Computed values

Within r2SCAN ΔSCF on r2SCAN+rVV10 geometries, a surface Zn atom (bonded to 3 O, and to O of the adsorbate; 1.2 Å below the adsorbate-free surface's top heavy atom) beside the adsorbed product of the step O-Sn(OMe)3* + H2O → O-Sn(OH)(OMe)2* + MeOH (earlier: Sn(OMe)4 monomer binds at O-H and loses OMe as MeOH) on hydroxylated wurtzite ZnO(0001) (5.6 bridging OH/nm²) (coverage 0.92 per nm²) (remark: its lab check passed, but had no case like this; the slab has an unscreened polarization field; the slab's own field lowers the top's lines by roughly 0.2 eV against the substrate's; its calibration, in a metal, may not carry over; the product may have lower forms) is found to have a Zn 2p3/2 BE (vs. E_vac of the adsorbate-free surface, one-point calibration to experiment) of 1024.38 eV.